First-principles data

formula	system	method	remark	change in the ferromagnetic slab's spin moment on coating [μB per molecule]
bare Co(0001)	ordered monolayer of the alkyne C6H10 (R-C≡CH → RCC* + ½ H2, R = butyl), 5.44 molecules per nm², 2 per cell	BEEF-vdW on rev-vdW-DF2 geometries	not checked against measurements; uncertain by about 0.2 μB	-1.1